Computed values

Crystal	System	Method	Remark	Result
unmodified rhodium (111)	ordered monolayer of the alkyne C20H38 (R-C≡CH → RCC* + ½ H2, R = octadecyl), 5.36 molecules per nm², 1 per cell	r2SCAN+rVV10 on rev-vdW-DF2 geometries	this kind of calculation missed its lab check; such changes were mostly too negative	work function change upon coating -1.50 eV
unmodified silver (111)	ordered monolayer of the carboxylic acid C12H22O2 (R-COOH → RCOO* + ½ H2, R = undec-10-enyl), 5.56 molecules per nm², 2 per cell	optB88-vdW on rev-vdW-DF2 geometries	this kind of calculation missed its lab check; such changes were mostly too negative; noisy by about 0.05 eV	work function change upon coating 0.08 eV
bare rutile TiO2(110)	ordered monolayer of the phosphonic acid C7H9O3P (R-PO(OH)2 → RPO3H* + H*, R = benzyl, H* on a surface anion), 2.61 molecules per nm², 1 per cell	BEEF-vdW on rev-vdW-DF2 geometries	this kind of calculation missed its lab check; sensitive to the slab's thickness; such changes were mostly too negative	work function shift relative to the uncoated surface, from the vacuum potential step in the absence of band bending -1.16 eV
unmodified palladium (111)	ordered monolayer of the amine C10H6F17N (R-NH2 → RNH2*, R = 1H,1H,2H,2H-perfluorodecyl), 3.05 molecules per nm², 1 per cell	r2SCAN+rVV10 on rev-vdW-DF2 geometries	this kind of calculation missed its lab check; r2SCAN+rVV10's magnetism here may be an artefact; such changes were mostly too negative	work function change upon coating -0.97 eV
hydroxylated monoclinic ZrO2(-111) with 4.5 bridging OH per nm²	ordered monolayer of the silanetriol C6H8O3Si (O-H* + R-Si(OH)3 → O-Si(OH)2R* + H2O, R = phenyl), 2.25 molecules per nm², 1 per cell	optB88-vdW on rev-vdW-DF2 geometries	this kind of calculation missed its lab check; such changes were mostly too negative; the silanes aren't cross-linked; protons moved, so the layer isn't quite the equation's product; includes a rearrangement of the surface	work function shift relative to the uncoated surface, from the vacuum potential step in the absence of band bending -0.62 eV
bare rutile GeO2(110)	ordered monolayer of the sulfonic acid C8H18O3S (R-SO3H → RSO3* + H*, R = octyl, H* on a surface anion), 2.8 molecules per nm², 1 per cell	r2SCAN+rVV10 on rev-vdW-DF2 geometries	this kind of calculation missed its lab check; sensitive to the slab's thickness; such changes were mostly too negative	work function shift relative to the uncoated surface, from the vacuum potential step in the absence of band bending -1.92 eV
bare tetragonal SrTiO3(001), TiO2-ended	ordered monolayer of the thiol C10H5F17S (R-SH → RS* + H*, R = 1H,1H,2H,2H-perfluorodecyl, H* on a surface anion), 2.2 molecules per nm², 2 per cell	optB88-vdW on rev-vdW-DF2 geometries	this kind of calculation missed its lab check; such changes were mostly too negative	work function shift relative to the uncoated surface, from the vacuum potential step in the absence of band bending 0.61 eV
bare (100) surface of TiC	ordered monolayer of the thiol C4H10S (R-SH → RS* + ½ H2, R = butyl), 4.29 molecules per nm², 2 per cell	r2SCAN+rVV10 on rev-vdW-DF2 geometries	this kind of calculation missed its lab check; such changes were mostly too negative	work function change upon coating -2.10 eV
unmodified gold (111)	ordered monolayer of the sulfonic acid C6H6O3S (R-SO3H → RSO3* + ½ H2, R = phenyl), 3.92 molecules per nm², 2 per cell	BEEF-vdW on rev-vdW-DF2 geometries	this kind of calculation missed its lab check; such changes were mostly too negative; without the herringbone reconstruction	work function change upon coating -1.29 eV
bare Ir(111)	ordered monolayer of the alcohol C18H38O (R-OH → RO* + ½ H2, R = octadecyl), 3.93 molecules per nm², 1 per cell	r2SCAN+rVV10 on rev-vdW-DF2 geometries	this kind of calculation missed its lab check; such changes were mostly too negative	work function change upon coating -1.22 eV
unmodified copper (100)	ordered monolayer of the amine C10H6F17N (R-NH2 → RNH2*, R = 1H,1H,2H,2H-perfluorodecyl), 2.25 molecules per nm², 1 per cell	r2SCAN+rVV10 on rev-vdW-DF2 geometries	this kind of calculation missed its lab check; such changes were mostly too negative	work function change upon coating -1.01 eV
unmodified nickel (111)	ordered monolayer of the thiol C11H24OS (R-SH → RS* + ½ H2, R = 11-hydroxyundecyl), 3.85 molecules per nm², 1 per cell	rev-vdW-DF2	this kind of calculation missed its lab check; such changes were mostly too negative	work function change upon coating -1.54 eV
bare TiN(100)	ordered monolayer of the phosphonic acid C7H9O3P (R-PO(OH)2 → RPO3H* + ½ H2, R = benzyl), 3.2 molecules per nm², 2 per cell	r2SCAN+rVV10 on rev-vdW-DF2 geometries	this kind of calculation missed its lab check; such changes were mostly too negative	work function change upon coating 0.60 eV
unmodified tantalum (110)	ordered monolayer of the phosphonic acid C10H6F17O3P (R-PO(OH)2 → RPO3* + H2, R = 1H,1H,2H,2H-perfluorodecyl), 2.61 molecules per nm², 1 per cell	r2SCAN+rVV10 on rev-vdW-DF2 geometries	this kind of calculation missed its lab check; such changes were mostly too negative	work function change upon coating -1.57 eV
bare (110) surface of RuO2	ordered monolayer of the carboxylic acid C5H10O2 (R-COOH → RCOO* + H*, R = butyl, H* on a surface anion), 2.55 molecules per nm², 1 per cell	r2SCAN+rVV10 on rev-vdW-DF2 geometries	this kind of calculation missed its lab check; r2SCAN+rVV10's magnetism here may be an artefact; such changes were mostly too negative; without spin, though the layer may be magnetic	work function change upon coating -0.90 eV
bare (100) surface of MgO	ordered monolayer of the sulfonic acid C6H6O3S (R-SO3H → RSO3* + H*, R = phenyl, H* on a surface anion), 3.79 molecules per nm², 2 per cell	rev-vdW-DF2	this kind of calculation missed its lab check; such changes were mostly too negative	work function shift relative to the uncoated surface, from the vacuum potential step in the absence of band bending -0.28 eV
bare RuAl(110)	ordered monolayer of the thiol C4H10S (R-SH → RS* + ½ H2, R = butyl), 3.99 molecules per nm², 1 per cell	rev-vdW-DF2	this kind of calculation missed its lab check; r2SCAN+rVV10's magnetism here may be an artefact; such changes were mostly too negative	work function change upon coating -1.25 eV
bare (10-10) surface of GaN	ordered monolayer of the phosphonic acid C7H9O3P (R-PO(OH)2 → RPO3H* + H*, R = benzyl, H* on a surface anion), 3.04 molecules per nm², 1 per cell	r2SCAN+rVV10 on rev-vdW-DF2 geometries	this kind of calculation missed its lab check; such changes were mostly too negative; protons moved, so the layer isn't quite the equation's product	work function shift relative to the uncoated surface, from the vacuum potential step in the absence of band bending 0.80 eV
bare WC(0001), ending in W	ordered monolayer of the amine C4H11N (R-NH2 → RNH2*, R = butyl), 4.55 molecules per nm², 1 per cell	BEEF-vdW on rev-vdW-DF2 geometries	this kind of calculation missed its lab check; such changes were mostly too negative	work function change upon coating -2.71 eV
bare β-Mo2N-type tetragonal W2N(001)	ordered monolayer of the carboxylic acid C9H18O2 (R-COOH → RCOO* + ½ H2, R = octyl), 5.46 molecules per nm², 1 per cell	r2SCAN+rVV10 on rev-vdW-DF2 geometries	this kind of calculation missed its lab check; such changes were mostly too negative	work function change upon coating -1.50 eV
bare (100) surface of ZrN	ordered monolayer of the carboxylic acid C11H5F17O2 (R-COOH → RCOO* + ½ H2, R = 1H,1H,2H,2H-perfluorodecyl), 2.73 molecules per nm², 2 per cell	rev-vdW-DF2	this kind of calculation missed its lab check; such changes were mostly too negative	work function change upon coating 0.70 eV
bare Ti(0001)	ordered monolayer of the phosphonic acid C12H27O3P (R-PO(OH)2 → RPO3H* + ½ H2, R = dodecyl), 3.85 molecules per nm², 2 per cell	optB88-vdW on rev-vdW-DF2 geometries	this kind of calculation missed its lab check; r2SCAN+rVV10's magnetism here may be an artefact; such changes were mostly too negative; noisy by about 0.05 eV; a packing that reacted further is lower, so the layer may not last; without spin, though the layer may be magnetic	work function change upon coating -2.05 eV
pristine (0001) face of the α polymorph of Al2O3	ordered monolayer of the phosphonic acid C6H2F5O3P (R-PO(OH)2 → RPO3H* + H*, R = pentafluorophenyl, H* on a surface anion), 3.41 molecules per nm², 2 per cell	BEEF-vdW on rev-vdW-DF2 geometries	this kind of calculation missed its lab check; such changes were mostly too negative; protons moved, so the layer isn't quite the equation's product; includes a rearrangement of the surface	work function shift relative to the uncoated surface, from the vacuum potential step in the absence of band bending 1.43 eV
bare (10-10) surface of AlN	ordered monolayer of the amine C6H7N (R-NH2 → RNH2*, R = phenyl), 2.59 molecules per nm², 2 per cell	r2SCAN+rVV10 on rev-vdW-DF2 geometries	this kind of calculation missed its lab check; such changes were mostly too negative; protons moved, so the layer isn't quite the equation's product	work function shift relative to the uncoated surface, from the vacuum potential step in the absence of band bending -0.82 eV
bare Pt(111)	ordered monolayer of the thiol C11H24OS (R-SH → RS* + ½ H2, R = 11-hydroxyundecyl), 4.28 molecules per nm², 2 per cell	optB88-vdW on rev-vdW-DF2 geometries	this kind of calculation missed its lab check; such changes were mostly too negative; noisy by about 0.05 eV	work function change upon coating -2.19 eV
bare W(110)	ordered monolayer of the phosphonic acid C7H9O3P (R-PO(OH)2 → RPO3H* + ½ H2, R = benzyl), 3.54 molecules per nm², 1 per cell	BEEF-vdW on rev-vdW-DF2 geometries	this kind of calculation missed its lab check; such changes were mostly too negative	work function change upon coating -2.45 eV
bare rutile SnO2(110)	ordered monolayer of the phosphonic acid C4H11O3P (R-PO(OH)2 → RPO3H* + H*, R = butyl, H* on a surface anion), 2.33 molecules per nm², 1 per cell	rev-vdW-DF2	this kind of calculation missed its lab check; sensitive to the slab's thickness; such changes were mostly too negative; protons moved, so the layer isn't quite the equation's product	work function shift relative to the uncoated surface, from the vacuum potential step in the absence of band bending -1.22 eV
H-passivated Si(111) surface with one H per top-layer Si	ordered monolayer of the alkene C8H3F5 (Si-H* + R-CH=CH2 → Si-CH2CH2R*, R = pentafluorophenyl), 3.91 molecules per nm², 2 per cell	optB88-vdW on rev-vdW-DF2 geometries	this kind of calculation missed its lab check; such changes were mostly too negative	work function shift relative to the uncoated surface, from the vacuum potential step in the absence of band bending 1.03 eV
bare Re(0001)	ordered monolayer of the amine C10H6F17N (R-NH2 → RNH2*, R = 1H,1H,2H,2H-perfluorodecyl), 2.54 molecules per nm², 1 per cell	r2SCAN+rVV10 on rev-vdW-DF2 geometries	this kind of calculation missed its lab check; such changes were mostly too negative	work function change upon coating -1.39 eV
bare (110) surface of NiAl	ordered monolayer of the thiol C12H23F3S (R-SH → RS* + ½ H2, R = 12,12,12-trifluorododecyl), 4.33 molecules per nm², 1 per cell	r2SCAN+rVV10 on rev-vdW-DF2 geometries	this kind of calculation missed its lab check; such changes were mostly too negative	work function change upon coating -0.34 eV